{"compound": "ordered Ba₁.₅Sr₀.₅Si (100)", "space_group": "#11", "method": "r2SCAN", "remark": "on (100), N next to Ba and Sr, H to Ba, Si and Sr", "energy barrier for NH₃ dissociation from the molecularly adsorbed state (r²SCAN) [eV]": 0.50, "r²SCAN transition state energy for dissociative chemisorption of NH₃ [eV]": -0.08}
{"compound": "Ba4Zn2O", "space_group": "P4/nmm", "system": "(001) surface", "method": "r2SCAN", "remark": "on the BaO side of (001), N next to Ba, H to Ba and O", "energy barrier for NH₃ dissociation from the molecularly adsorbed state (r²SCAN) [eV]": 0.18, "r²SCAN transition state energy for dissociative chemisorption of NH₃ [eV]": -0.36}
{"compound": "CaMg6Cu6", "space_group": "Immm", "system": "(011) surface", "method": "r2SCAN", "remark": "on the CaCu2 side of (011), nearest to Ca and Cu", "energy barrier for NH₃ dissociation from the molecularly adsorbed state (r²SCAN) [eV]": 0.91, "r²SCAN transition state energy for dissociative chemisorption of NH₃ [eV]": -0.01}
{"compound": "ScCu14Al", "space_group": "P4/mmm", "system": "(101) surface", "method": "r2SCAN", "remark": "on the ScCu7 side of (101), N next to Sc, H to Cu and Sc", "energy barrier for NH₃ dissociation from the molecularly adsorbed state (r²SCAN) [eV]": 1.01, "r²SCAN transition state energy for dissociative chemisorption of NH₃ [eV]": -0.27, "NH₃ dissociated-state energy with the fragments next to each other (r2SCAN meta-GGA) [eV]": -1.01}